First-principles data

crystal & space group & functional & rms displacement at 298 K (Ti, a) [Å] & rms displacement at 298 K (Ti, b) [Å] & rms displacement at 298 K (Ti, c) [Å] & rms displacement at 298 K (P, a) [Å] & rms displacement at 298 K (P, b) [Å] & rms displacement at 298 K (P, c) [Å] \\
\hline
CaMnTi(PO$_4$)$_3$ & Cc, monoclinic & r²SCAN+U & 0.071 & 0.071 & 0.066 & 0.068 & 0.068 & 0.071 \\